Simulation summary

Crystal, System, Method, Remark, Energy change on moving the solute from a substitutional site in bulk Al to the segregation site [eV]
Ti at the Σ5 (310)[001] symmetric tilt grain boundary in fcc Al, "substituting for Al 4.3 Å from the boundary plane, one solute atom per 1.01 nm²", r2SCAN meta-GGA, this method missed its lab check; may depend on the cell's size, -0.12